Calculated properties

Q: What does r2SCAN+rVV10, from the optical spectrum give for HfBBr (R3m, No. 160)?
A: The plasma energy of the free electrons is 2.18 eV.

Q: What does PBEsol, from the optical spectrum give for Y6Se5 (C2/m) (wavelength: 633, thickness: 10)?
A: The plasma energy of the free electrons is 2.62 eV.

Task: estimate the r2SCAN+rVV10, from the optical spectrum result for Mg2PdIn (P4/mmm, No. 123).
Answer: plasma energy of the free electrons 7.50 eV

Q: What does r2SCAN, from the optical spectrum give for CaLuC4 (C2/m, No. 12)?
A: The plasma energy of the free electrons is 4.02 eV.

Q: What does r2SCAN, from the optical spectrum give for Li2AuZn (F-43m, No. 216)?
A: The plasma energy of the free electrons is 7.60 eV.

Q: What does r2SCAN+rVV10, from the optical spectrum give for BaBi7Te2 (R-3m, No. 166)?
A: The plasma energy of the free electrons is 2.51 eV.

Task: estimate the r2SCAN, from the optical spectrum result for Na5Pb3Sb (P63/mcm, No. 193).
Answer: plasma energy of the free electrons 3.10 eV

Q: What does r2SCAN, from the optical spectrum give for VCrB2 (Amm2)?
A: The plasma energy of the free electrons is 4.99 eV.

Q: What does r2SCAN, from the optical spectrum give for Pt2PbSb (P-6m2)?
A: The plasma energy of the free electrons is 6.30 eV.

Task: estimate the r2SCAN, from the optical spectrum result for VNi4P16 (C2/c, No. 15).
Answer: plasma energy of the free electrons 1.73 eV

Task: estimate the r2SCAN+rVV10, from the optical spectrum result for TaSiTe (P4/nmm, No. 129).
Answer: plasma energy of the free electrons 3.42 eV

Task: estimate the r2SCAN, from the optical spectrum result for Ta2N3 (P-4m2, No. 115).
Answer: plasma energy of the free electrons 4.04 eV